Formula & Space group & System & Method & Remark & Result \\
\hline
Fr2ZnF5 & P4/mmm & - & GGA-PBEsol & doubtful: the average over energy may be far from the value at the Fermi level itself, and can even change the other way & density of states N(E) averaged over approximately E$_F$ ± 0.2 eV 0.889 states/eV per atom \\
rhombohedral KNbO3 & R3m & +3% uniaxial strain along [11-20] & DD-r2SCANH & - & theoretical smallest direct gap 5.191 eV \\
CdMgH$_2$O$_2$F$_2$ & Pm, #6 & - & SevenNet-0 (machine-learned potential) & without LO-TO splitting & top zone-centre optical mode 3520 cm⁻¹ \\
RbLi2AsBr6 & R-3 & - & DFT-LDA & - & average electron effective mass 1.12 m_e \\